Ga2AlN2P (space group P3m1), Ge substituting for Ga (next to 4 N), 25% Ge by r²SCAN -> electronic density of states near the Fermi level (within about 0.4 eV) 0.101 states/eV per atom
Hf3As2S3 (space group P-62m), Si substituting for As, 1 in 6 by GGA-PBE -> electronic density of states near the Fermi level (within about 0.4 eV) 0.231 states/eV per atom
Sn2SiGe3 (space group P3m1, #156), Sb on the Ge site (next to 1 Si and 3 Sn), sublattice concentration 1/12 by GGA-PBEsol -> electronic density of states near the Fermi level (within about 0.4 eV) 0.162 states/eV per atom
NiTeSe (space group P3m1, #156), Co on the Ni site, sublattice concentration 1/9 by rSCAN -> electronic density of states near the Fermi level (within about 0.4 eV) 0.433 states/eV per atom
AuCuSn2 (space group P3m1, #156), In on the Sn site (site 1 of 6), with 16.7% indium by MS2 -> electronic density of states near the Fermi level (within about 0.4 eV) 0.337 states/eV per atom
LiPt6Pd (space group P4/mmm, #123), neutral Pt monovacancy (next to 4 Pd and 8 Pt), supercell of 32 atoms by GGA-PBE -> electronic density of states near the Fermi level (within about 0.4 eV) 1.107 states/eV per atom
Sr2GaAl2Ge (space group Pmm2, #25) by GGA-PBEsol -> electronic density of states near the Fermi level (within about 0.4 eV) 0.391 states/eV per atom
Si5C3 (space group Pm, #6), Bi on the Si site (site 4 of 5), sublattice concentration 1/20 by GFN1-xTB (tight binding) -> electronic density of states near the Fermi level (within about 0.4 eV) 0.214 states/eV per atom
Ca3Al2Ge2 (space group Immm) by GGA-PBE -> electronic density of states near the Fermi level (within about 0.4 eV) 0.320 states/eV per atom
Pt4Ni3 (space group Cm, #8), Ag on the Ni site (site 2 of 3), with 8.33% silver by GGA-PBEsol -> electronic density of states near the Fermi level (within about 0.4 eV) 1.430 states/eV per atom, spin polarisation in the vicinity of the Fermi level -38.47 %, cell spin magnetic moment 11.32 Bohr magnetons, largest single-site spin moment (m_max) 0.782 Bohr magnetons
RuIrBr6 (space group P-31m), I substituting for Br, 1 in 18 by r2SCAN+rVV10 -> electronic density of states near the Fermi level (within about 0.4 eV) 0.330 states/eV per atom
WAl12 (space group Im-3, #204), neutral B interstitial, supercell of 26 atoms by GGA-PBE -> electronic density of states near the Fermi level (within about 0.4 eV) 0.296 states/eV per atom
C16 Zr2Ni, neutral H interstitial, supercell of 24 atoms by GGA-PBE -> electronic density of states near the Fermi level (within about 0.4 eV) 1.100 states/eV per atom
Hf3TiC4 (space group R-3m, #166), P on the C site (next to 3 Hf and 3 Ti), sublattice concentration 1/16 by GGA-PBEsol -> electronic density of states near the Fermi level (within about 0.4 eV) 0.179 states/eV per atom
BaNb3O6 (space group R3m, #160), Ta on the Nb site, sublattice concentration 1/9 by vdW-DF-cx -> electronic density of states near the Fermi level (within about 0.4 eV) 0.391 states/eV per atom
η-AuSn4 (space group Ccce, #68), Ag on the Au site, with 16.7% silver by PBE+D3 -> electronic density of states near the Fermi level (within about 0.4 eV) 0.421 states/eV per atom
VSe2, As on the Se site in a sheet, with 12.5% arsenic by GGA-PBEsol -> electronic density of states near the Fermi level (within about 0.4 eV) 0.628 states/eV per atom, spin polarisation in the vicinity of the Fermi level 6.99 %, cell spin magnetic moment 2.458 Bohr magnetons, largest single-site spin moment (m_max) 0.742 Bohr magnetons
TiVO4 (space group P-421m, #113), Bi on the vanadium site, sublattice concentration 1/4 by r²SCAN -> electronic density of states near the Fermi level (within about 0.4 eV) 0.144 states/eV per atom, spin polarisation in the vicinity of the Fermi level 75.28 %, cell spin magnetic moment 2.001 Bohr magnetons, largest single-site spin moment (m_max) 1.003 Bohr magnetons
HfMoN2 (space group P-6m2, #187), O on the N site, sublattice concentration 1/18 by LAK -> electronic density of states near the Fermi level (within about 0.4 eV) 0.275 states/eV per atom
Ti2CO (space group R-3m, #166), F on the O site, sublattice concentration 1/7 by GGA-PBEsol -> electronic density of states near the Fermi level (within about 0.4 eV) 0.417 states/eV per atom
Hf3Zr3Pd2Si8 (space group Pm, #6), Al on the Si site (site 3 of 8), with 12.5% aluminum by r2SCAN+D3(BJ)-ATM -> electronic density of states near the Fermi level (within about 0.4 eV) 0.362 states/eV per atom
NiNbO4 (space group P2/c, #13) by GGA-PBEsol -> electronic density of states near the Fermi level (within about 0.4 eV) 0.339 states/eV per atom, spin polarisation in the vicinity of the Fermi level 67.15 %, largest single-site spin moment (m_max) 0.727 Bohr magnetons
MnFeNi (space group P3m1, #156) by rVV10 -> electronic density of states near the Fermi level (within about 0.4 eV) 1.383 states/eV per atom
Ti2HfCN2 (space group P3m1, #156), W on the Hf site, sublattice concentration 1/4 by GGA-PBEsol -> electronic density of states near the Fermi level (within about 0.4 eV) 0.362 states/eV per atom
Fe2CoPdNi4 (space group Pmmm, #47), neutral Ni monovacancy (site 1 of 3), supercell of 32 atoms by GGA-PBEsol -> electronic density of states near the Fermi level (within about 0.4 eV) 0.844 states/eV per atom, spin polarisation in the vicinity of the Fermi level -55.66 %, cell spin magnetic moment 41.02 Bohr magnetons, largest single-site spin moment (m_max) 2.881 Bohr magnetons
PdCo5 (space group P-6m2, #187) by PW91 -> electronic density of states near the Fermi level (within about 0.4 eV) 0.995 states/eV per atom, spin polarisation in the vicinity of the Fermi level -61.36 %, largest single-site spin moment (m_max) 1.773 Bohr magnetons
InBTeF4 (space group F-43m), neutral In vacancy, 28-atom cell by r²SCAN (remark: doubtful: the average over energy may be far from the value at the Fermi level itself, and can even change the other way) -> electronic density of states near the Fermi level (within about 0.4 eV) 0.337 states/eV per atom
Nb2CN (space group Pmmn, #59), neutral N monovacancy, supercell of 32 atoms by GGA-PBEsol -> electronic density of states near the Fermi level (within about 0.4 eV) 0.403 states/eV per atom
Pb2CSe2 (space group I-4m2, #119), As on the C site, sublattice concentration 1/5 by revPBE+D3(BJ) -> electronic density of states near the Fermi level (within about 0.4 eV) 0.230 states/eV per atom
Al2Pd3 (space group I4/mmm, #139), neutral O interstitial, supercell of 25 atoms by GGA-PBE -> electronic density of states near the Fermi level (within about 0.4 eV) 0.333 states/eV per atom
IrPd2Ni5Si8 (space group Pm, #6), Li on the Ni site (site 2 of 5), with 20% lithium by GGA-PBE -> electronic density of states near the Fermi level (within about 0.4 eV) 0.321 states/eV per atom
Ta5Ge3 (space group Fmmm, #69), neutral Ge monovacancy (9-fold site), supercell of 32 atoms by r²SCAN (remark: doubtful: the average over energy may be far from the value at the Fermi level itself, and can even change the other way) -> electronic density of states near the Fermi level (within about 0.4 eV) 0.321 states/eV per atom